[DFT (r2SCAN)] non-crystalline Ga-Zn oxide of metal composition Ga:Zn = 1:5, Zn atom (bonded to 3 O and 1 H; to 3 O without the defect; 1.80 Å from the defect) at an O vacancy holding one H (charge -1; as H on metal; the missing O was bonded to 4 Zn; nearest metals Zn at 1.6 Å, Zn at 1.8 Å, Zn at 1.8 Å, Zn at 2.5 Å and Zn at 3.4 Å) (remark: such values missed their lab check; a learned potential made the glass; metals trap two of the electrons, and in HSE06 such forms are almost never as stable as charge +1): electric quadrupole interaction constant C_Q(⁶⁷Zn) = 21.4 MHz, asymmetry parameter η of the electric field gradient tensor = 0.72
[DFT (r2SCAN)] non-crystalline Ga-Zn oxide of metal composition Ga:Zn = 1:2, Zn atom (bonded to 5 O; 3.84 Å from the defect) at an O vacancy (charge 0; the missing O was bonded to 1 Ga and 3 Zn; nearest metals Zn at 1.4 Å, Ga at 1.7 Å, Zn at 1.9 Å, Zn at 2.4 Å and Zn at 3.4 Å) (remark: such values missed their lab check; a learned potential made the glass): electric quadrupole interaction constant C_Q(⁶⁷Zn) = -23.5 MHz, asymmetry parameter η of the electric field gradient tensor = 0.44